DFT results

clean cubic TaN(100) in a distorted geometry, C atom (bonded to H, O and 2 C; one of 4 alike) of intact adsorbed Ti(OiPr)4, adsorption density 0.65 nm⁻²; RPBE ΔSCF on r2SCAN+rVV10 geometries (remark: not checked against measurements; the thin slab distorts; the surface is metastable, as it has a lower form; the slab is probably too thin, so it may be 0.4 eV off; the hole is probably overscreened in this small cell); core-level C 1s binding-energy shift (relative to C bonded to H, O and 2 C in gaseous Ti(OiPr)4, after adding the adsorbate-free surface's work function): -1.15 eV
(-111)-oriented monoclinic HfO₂ with a hydroxylated surface holding 2.3 terminal OH, 2.3 bridged OH and 2.3 H₂O per square nanometre, C atom (in C4H12NSi; bonded to 2 H, N and C; C-N 1.50 Å, C-C 1.53 Å) of the adsorbed product of the step O-H* + SiH2(NEt2)2 → O-SiH2(NEt2)* + HNEt2, adsorption density 0.76 nm⁻²; r2SCAN ΔSCF on r2SCAN+rVV10 geometries (remark: not checked against measurements; the product may have lower forms); ΔE_B(C 1s) relative to gas-phase bis(diethylamino)silane (C bonded to 2 H, N and C): -0.94 eV; initial-state part of the C 1s shift (relative to C bonded to 2 H, N and C in gaseous SiH2(NEt2)2): 0.21 eV; final-state (screening) part of the C 1s shift (relative to C bonded to 2 H, N and C in gaseous SiH2(NEt2)2): -1.15 eV
diamond (C), nitrogen-tin pair (N_C–Sn_C), charge -1, atom: C with 3 C at 1.48 to 1.54 Å and 1 Sn at 2.32 Å, 2.2 Å from the defect; r2SCAN ΔSCF (remark: such values missed their lab check; one k-point can split like atoms by about 0.3 eV); C 1s binding energy shift with respect to the pristine bulk: -3.73 eV; initial-state term of ΔE_B(C 1s) (defective minus perfect crystal): -3.31 eV; final-state term of the C 1s CLS (referenced to the defect-free bulk): -0.42 eV
Si(100)-(2×1), with one Cl on each dimer atom, C atom (in CH3; bonded to 3 H, and to Si of the surface) of reacted AlMe2(OiPr) (split into C4H10AlClO (with Cl from the slab, with no bond to the surface) and CH3 (on Si)), coverage 0.85 per nm²; r2SCAN ΔSCF on r2SCAN+rVV10 geometries (remark: not checked against measurements; other products may be lower); C 1s XPS chemical shift vs. gas-phase DMAI (its C bonded to 3 H and Al): -0.25 eV
α-cristobalite SiO2(101) with 2.4 OSiMe3 and 2.4 OH per nm², C atom (in a molecule with no bond to the surface; bonded to 3 H and C; one of 3 alike) of intact adsorbed (3-aminopropyl)triethoxysilane, coverage 0.61 per nm²; PBEsol ΔSCF on r2SCAN+rVV10 geometries (remark: not checked against measurements; one of several forms of this termination); core-level C 1s binding-energy shift (relative to C bonded to 3 H and C in gaseous APTES): -0.33 eV
clean (111) surface of iridium, C atom (bonded to H and 2 C, and to Ir of the surface; one of 4 alike) of intact adsorbed CoCp2, adsorption density 0.98 nm⁻²; RPBE ΔSCF on r2SCAN+rVV10 geometries (remark: not checked against measurements; partly dissociated, with a bond stretched by over 18%; may be in another magnetic state); shift in C 1s core ionisation energy (binding energy plus adsorbate-free surface work function) relative to carbon attached to 4 H in CH₄ gas: -1.77 eV
(0001) face of ruthenium with 25% of its hcp hollows filled by oxygen in a 2×2 superstructure, C atom (in C6H18N3Ti; bonded to 3 H and N; one of 6 alike) of the adsorbed product of the step Ti(NMe2)4 → Ti(NMe2)3* + NMe2*, adsorption density 0.99 nm⁻²; RPBE ΔSCF on r2SCAN+rVV10 geometries (remark: not checked against measurements; the product may have lower forms; the hole is probably overscreened in this small cell; a charge-transfer final state, so the main line may lie higher); core-level C 1s binding-energy shift (relative to C bonded to 3 H and N in gaseous Ti(NMe2)4, a mean over 8 such atoms, after adding the adsorbate-free surface's work function): 0.28 eV
bare Si0.5Ge0.5(100), with buckled dimers (p(2×2)), C atom (in CH3; bonded to 3 H, and to Si of the surface) of reacted GaMe3 (split into C2H6Ga (on Ge) and CH3 (on Si)), coverage 0.82 per nm²; HSE06 ΔSCF on r2SCAN+rVV10 geometries (remark: not checked against measurements; one random arrangement of the alloy; other products may be lower); C 1s core-level shift (CLS) referenced to C with 3 H and one Ga as bonded neighbors in the free TMGa molecule: -0.81 eV
bare MgO(100), C atom (bonded to O and Mo, and to O of the surface) of intact adsorbed Mo(CO)6, coverage 0.71 per nm²; r2SCAN ΔSCF on r2SCAN+rVV10 geometries (remark: not checked against measurements; a bond of the surface opens; less sure, as electrons probably drifted into a level that the hole pulls down); core-level C 1s binding-energy shift relative to C bonded to O and Mo in gaseous hexacarbonylmolybdenum: -1.97 eV; final-state (screening) part of the C 1s shift (relative to C bonded to O and Mo in gaseous hexacarbonylmolybdenum): -1.11 eV
SiO₂ on 4H-SiC(0001) and (000-1), C atom (bonded to 1 H at 1.09 Å and 3 Si at 1.85 to 1.86 Å; bonded to the added H; 3.9 Å into the 4H-SiC from the interface at the Si face (0001) of 4H-SiC) at a Si vacancy with added 2 H (charge -2; 3.4 Å into the 4H-SiC from the interface at the Si face (0001) of 4H-SiC) in a stack; PBEsol ΔSCF on HSE06 geometries (remark: atoms' shifts narrowly missed their lab check; one small model of the interface); XPS binding-energy shift of C 1s from the same atom's defect-free value: -0.95 eV; contribution of initial-state effects to the carbon 1s XPS shift compared with the same atom without the defect: -1.22 eV; final-state relaxation contribution to the C 1s BE shift vs. the same atom with no defect: 0.27 eV
clean (110) surface of tungsten, C atom (bonded to 2 H, C and Ga, and to W of the surface; one of 3 alike) of intact adsorbed GaEt3, adsorption density 0.88 nm⁻²; r2SCAN ΔSCF on r2SCAN+rVV10 geometries (remark: not checked against measurements; at best metastable, as a reacted form is lower); core-level C 1s binding-energy shift (relative to C bonded to 2 H, C and Ga in gaseous GaEt3, after adding the adsorbate-free surface's work function): -0.94 eV; initial-state part of the C 1s shift (relative to C bonded to 2 H, C and Ga in gaseous GaEt3, after adding the adsorbate-free surface's work function): 1.82 eV; final-state (screening) part of the C 1s shift (relative to C bonded to 2 H, C and Ga in gaseous GaEt3, after adding the adsorbate-free surface's work function): -2.76 eV
clean NiSi(010) surface (indexed in Pnma with b as the shortest axis), C atom (bonded to H and 2 C, and to Ni of the surface) of intact adsorbed CpH, adsorption density 0.89 nm⁻²; r2SCAN ΔSCF on r2SCAN+rVV10 geometries (remark: not checked against measurements; the thin slab distorts; the surface is metastable, as it has a lower form); core-level C 1s binding-energy shift (relative to C bonded to H and 2 C in gaseous CpH, 1.35 and 1.46 Å from its heavy neighbours, after adding the adsorbate-free surface's work function): -1.33 eV; initial-state part of the C 1s shift (relative to C bonded to H and 2 C in gaseous CpH, 1.35 and 1.46 Å from its heavy neighbours, after adding the adsorbate-free surface's work function): 1.53 eV; final-state (screening) part of the C 1s shift (relative to C bonded to H and 2 C in gaseous CpH, 1.35 and 1.46 Å from its heavy neighbours, after adding the adsorbate-free surface's work function): -2.86 eV
hydroxylated α-Al₂O₃(0001) slab carrying 15.3 bridging OH groups per square nanometer of surface, C atom (in C8H8O2Ru; bonded to H, 2 C and Ru; C-C 1.41 to 1.45 Å, C-Ru 2.19 Å; one of 2 alike) of the adsorbed product of the step Ru(chd)(CO)3 → Ru(chd)(CO)2* + CO (chd = 1,3-cyclohexadiene), adsorption density 0.73 nm⁻²; PBEsol ΔSCF on r2SCAN+rVV10 geometries (remark: not checked against measurements; the product may have lower forms); core-level C 1s binding-energy shift (relative to C bonded to H, 2 C and Ru in gaseous Ru(chd)(CO)3, C-C 1.43 to 1.51 Å, C-Ru 2.22 Å): -0.93 eV
bare C54-TiSi2(001), C atom (in C3CoO3; bonded to O and Co, and to Ti of the surface; one of 2 alike) of reacted Co(CO)3(NO) (split into C3CoO3 (on Si and Ti), N (on Si and Ti) and O (on Si and Ti)), coverage 0.64 per nm²; r2SCAN ΔSCF on r2SCAN+rVV10 geometries (remark: not checked against measurements; the thin slab distorts; the surface is metastable, as it has a lower form; other products may be lower); C 1s BE shift (adsorbate-free surface WF added, ref. C bound to O and Co in Co(CO)₃(NO) gas): -3.89 eV; initial-state part of the C 1s shift (relative to C bonded to O and Co in gaseous Co(CO)3(NO), after adding the adsorbate-free surface's work function): -0.93 eV; final-state (screening) part of the C 1s shift (relative to C bonded to O and Co in gaseous Co(CO)3(NO), after adding the adsorbate-free surface's work function): -2.96 eV
bare Mo(110), C atom (in CH3Zn; bonded to 3 H and Zn) of reacted ZnMe2 (split into CH3Zn (on Mo) and CH3 (on Mo)), coverage 0.89 per nm²; RPBE ΔSCF on r2SCAN+rVV10 geometries (remark: not checked against measurements; other products may be lower; a charge-transfer final state, so the main line may lie higher); ΔBE(C 1s) + Φ(adsorbate-free surface), relative to C coordinated to 3 H and one Zn in gaseous ZnMe2: -2.08 eV
hydroxylated bixbyite In₂O₃(111) surface with 3.4 bridging OH groups per nm², C atom (in C4H10Ga; bonded to 2 H, C and Ga; C-C 1.53 Å, C-Ga 1.97 Å) of the adsorbed product of the step O-H* + GaEt3 → O-GaEt2* + C2H6, adsorption density 0.56 nm⁻²; HSE06 ΔSCF on r2SCAN+rVV10 geometries (remark: not checked against measurements; the product may have lower forms); C 1s chemical shift relative to C bonded to 2 H, C and Ga in gas-phase Ga(C2H5)3: -1.74 eV